First-principles data

When AlBN2 [Pm] (+3.6% shear strain between [010] and [100]) is calculated with GW (G0W0 from PBE), the calculated bandgap energy is 2.99 eV.
In the lab, unstrained GaAs (cubic, F-43m) shows a band gap of 1.42 eV (direct). We ran LAK on zinc-blende GaAs [F-43m] (+4.5% biaxial strain in the (001) plane) and found that its calculated bandgap energy is 0.28 eV.